r2SCAN run on pyrochlore Sn2Lu2O7 finished: vib. free energy (50 K) = 64 meV/atom, vib. free energy (100 K) = 62 meV/atom, vib. free energy (200 K) = 51 meV/atom, vib. free energy (298 K) = 33 meV/atom, vib. free energy (600 K) = -60 meV/atom, vib. free energy (1000 K) = -238 meV/atom
PBEsol+U run on SrRuO4 (I41/a) finished: wavenumber of the most intense infrared band = 748 cm^-1, band strength A of the most intense IR absorption = 1751 km/mol, total infrared intensity = 3759 km/mol, highest polar LO phonon frequency = 819 cm^-1
r²SCAN+rVV10 run on Rb2LiRhBr6 (P-3m1) finished: phonon cut-off frequency ν_max = 338 cm^-1, highest Γ-point LO phonon wavenumber = 338 cm^-1, mean phonon frequency = 121 cm^-1, Debye characteristic temperature from the first moment of the phonon spectrum = 232 K, largest phonon band gap = 34 cm^-1, zero-point energy = 22.5 meV/atom
r²SCAN + spin-orbit coupling run on Cu2Al2Te3S (C2) finished: ratio of electrical conductivity to relaxation time along the highest-conductivity axis at 900 K without doping = 0.00087 ×10¹⁸ per Ω m s, σ2/τ (undoped, 900 K) = 0.00079 ×10¹⁸ per Ω m s, smallest eigenvalue of the σ/τ tensor at zero doping and 900 K = 0.00066 ×10¹⁸ per Ω m s
r2SCAN run on Pb3(PO4)2 (C2/c) finished: electronic part of the relative permittivity (εel) = 3.78, lattice contribution to the permittivity ε_latt = 15.3, refr. index = 1.95, n_max − n_min = 0.061, optical reflectivity at photon energies below Eg = 0.103, optical polarizability = 22.8 Å³ per formula unit [experiment: refractive index = 1.97]
r2SCAN run on ZnCaSrN2 (I4mm) finished: highest polar LO phonon frequency = 784 cm^-1
r2SCAN run on Li2WO6Te (P21/c), 300 K finished: lattice thermal conductivity κL = 2.1 W/m-K, isotopically pure κph = 2.1 W/m-K, lattice thermal conductivity at a grain size of 100 nm = 1.7 W/m-K, lattice thermal diffusivity = 0.83 mm²/s, volumetric heat capacity at constant volume = 2.54 MJ/(m³ K), heat-capacity-weighted anharmonic phonon linewidth as a percentage of frequency = 4.5
r²SCAN + spin-orbit coupling run on BiZnBa2P (P21/m) (remark: The undoped crystal's own electrons and holes change the coefficient by 10 μV/K or more up to 10¹⁸ per cm³ at 600 K and up to 10¹⁹ at 900 K, and the second set's often at heavier doping and lower temperature too. Those values hang on the gap, and on giving electrons and holes the same relaxation time. r2SCAN usually makes a gap too narrow. HSE06 gives these bands a gap of 0.64 eV) finished: intrinsic S at 300 K = 361 μV K⁻¹, intrinsic S at 600 K = 177 μV K⁻¹, intrinsic S at 900 K = 113 μV K⁻¹
r²SCAN + spin-orbit coupling run on CuBiS (P1) (remark: The undoped crystal's own electrons and holes change the coefficient by 10 μV/K or more up to 10²¹ per cm³ at 300 K, up to 10²¹ at 600 K and up to 10²¹ at 900 K, and the second set's often at heavier doping and lower temperature too. Those values, of which some even have their sign reversed, hang on the overlap, and on giving electrons and holes the same relaxation time. r2SCAN can close a real gap. HSE06 gives these bands no gap) finished: intrinsic charge-carrier density (ni, 300 K) = 3.9e+20 per cm³, intrinsic charge-carrier density (ni, 600 K) = 4.6e+20 per cm³, intrinsic charge-carrier density (ni, 900 K) = 5.7e+20 per cm³
r2SCAN run on Al3YN4 (Cm) finished: wavenumber of the most intense infrared band = 604 cm^-1, band strength A of the most intense IR absorption = 1839 km/mol, total infrared intensity = 9061 km/mol, highest polar LO phonon frequency = 837 cm^-1
HSE06 + spin-orbit coupling run on Sr3GeN3 (R-3), holes finished: S at carrier concentration 1e+18 cm⁻³ and T = 300 K = 582 μV K⁻¹, S at carrier concentration 1e+19 cm⁻³ and T = 300 K = 385 μV K⁻¹, S at carrier concentration 1e+20 cm⁻³ and T = 300 K = 197 μV K⁻¹, S at carrier concentration 1e+21 cm⁻³ and T = 300 K = 60 μV K⁻¹
r²SCAN + spin-orbit coupling run on LiMgN2H18B3 (P63/m), holes in the valence band finished: maximum PF/τ at 300 K = 8.8 ×10¹⁰ W/(m K² s), maximum PF/τ at 600 K = 13 ×10¹⁰ W/(m K² s), maximum PF/τ at 900 K = 15 ×10¹⁰ W/(m K² s)
r²SCAN+U run on VMoO5 (Cm) finished: centroid of the V-projected phonon DOS = 317 cm^-1, centroid of the Mo-projected phonon DOS = 272 cm^-1, centroid of the O-projected phonon DOS = 449 cm^-1
r²SCAN+rVV10 and r²SCAN run on Y2GeTe4 (C2/m) finished: wavenumber of the most intense infrared band = 141 cm^-1, band strength A of the most intense IR absorption = 785 km/mol, total infrared intensity = 3122 km/mol, highest polar LO phonon frequency = 199 cm^-1
r2SCAN run on Pd2Sc2O7 (Fd-3m) finished: distance between the nearest palladium and oxygen atoms = 1.98 Å, distance between the nearest scandium and oxygen atoms = 2.12 Å
r2SCAN run on V2Ta2SrO11 (Cm) (remark: has imaginary modes; without LO-TO splitting) finished: top zone-centre optical mode = 1040 cm^-1
r2SCAN run on MgBi2O6 (P42/mnm) finished: root-mean-square displacement of Bi along one axis at 0 K = 0.027 Å, root-mean-square displacement of Mg along one axis at 0 K = 0.050 Å, root-mean-square displacement of O along one axis at 0 K = 0.058 Å
r2SCAN run on LaCuO3 (Ama2) finished: stiffness matrix element C44 = 59.5 GPa, stiffness matrix element C55 = 36.9 GPa, stiffness matrix element C66 = 58.1 GPa
r²SCAN+rVV10 run on orthorhombic CuGeO3, 300 K finished: median heat-carrier MFP = 17 nm, median group velocity of heat-carrying phonons = 2.8 km/s, median τ of heat-carrying phonons = 5.0 ps
r²SCAN+U and HSE06 run on CaFe2O7B2 (R32) finished: highest polar LO phonon frequency = 1372 cm^-1
r2SCAN run on GdCs3Sb2O6 (P-3m1) finished: centroid of the Cs-projected phonon DOS = 73 cm^-1, centroid of the Gd-projected phonon DOS = 127 cm^-1, centroid of the Sb-projected phonon DOS = 177 cm^-1, centroid of the O-projected phonon DOS = 350 cm^-1
r2SCAN run on ZnAg2BaF8 (P-1) (remark: without LO-TO splitting) finished: top zone-centre optical mode = 477 cm^-1
r2SCAN run on CdSbS2Cl (Pnma), at 300 K finished: frequency at which the normalised accumulated lattice thermal conductivity for 100 nm crystallites reaches 50% = 39 cm^-1, frequency at which the normalised accumulated lattice thermal conductivity for 100 nm crystallites reaches 90% = 154 cm^-1
HSE06 + spin-orbit coupling run on orthorhombic PbCaO3 finished: thermoelectric power of the undoped crystal parallel to the a axis at 900 K = -477 μV K⁻¹, Seebeck coefficient along b at zero doping and T = 900 K = -487 μV K⁻¹, thermopower S (undoped, c direction, 900 K) = -542 μV K⁻¹
r2SCAN run on CaGe(PO4)2 (C2/c) finished: electron–LO-phonon coupling constant αe = 2.85, electron polaron stabilization energy = 205 meV, m*_pol (electron) = 1.3 m0, Fröhlich α (holes) = 5.06, polaronic binding energy of a hole = 376 meV, average energy of the polar longitudinal-optic modes = 69 meV
r2SCAN run on ZnY6Ge2S14 (P3) finished: average energy of the polar longitudinal-optic modes = 35 meV
r2SCAN run on Sc5Si3 (P63/mcm), at 300 K (remark: metallic, and in good metals electrons carry most of the heat; the lattice part leaves out scattering by electrons, so may be too high) finished: electronic thermal conductivity κe at 300 K estimated using the Wiedemann-Franz law = 7.9 W/m-K, lattice thermal conductivity κL = 6.7 W/m-K, isotopically pure κph = 6.7 W/m-K, lattice thermal conductivity at a grain size of 100 nm = 4.3 W/m-K, lattice thermal diffusivity = 3.5 mm²/s, volumetric heat capacity at constant volume = 1.91 MJ/(m³ K), heat-capacity-weighted anharmonic phonon linewidth as a percentage of frequency = 1.3
r²SCAN+rVV10 run on PdHg2Tl2Cl8 (C2/m) (remark: without LO-TO splitting) finished: top zone-centre optical mode = 345 cm^-1
r2SCAN run on BaCu2As2O8 (P21/c) finished: isochoric specific heat capacity (298 K) = 0.450 kJ/(kg K)
r²SCAN+rVV10 run on PuPbRb2Se4 (P2/m) finished: root-mean-square displacement of Rb along one axis at 0 K = 0.053 Å, root-mean-square displacement of Pb along one axis at 0 K = 0.040 Å, root-mean-square displacement of Pu along one axis at 0 K = 0.031 Å, root-mean-square displacement of Se along one axis at 0 K = 0.046 Å
r2SCAN run on ZnMg2S3 (Cc) (remark: signs depend on the cell's orientation) finished: piezoelectric stress coefficient e11 = 0.21 C m⁻², piezoelectric stress coefficient e12 = -0.22 C m⁻², piezoelectric stress coefficient e13 = 0.01 C m⁻², piezoelectric stress coefficient e15 = 0.15 C m⁻², piezoelectric stress coefficient e24 = 0.14 C m⁻², piezoelectric stress coefficient e26 = -0.21 C m⁻²
r2SCAN run on Ag2SrSiS4 (I222) (remark: without LO-TO splitting) finished: top zone-centre optical mode = 512 cm^-1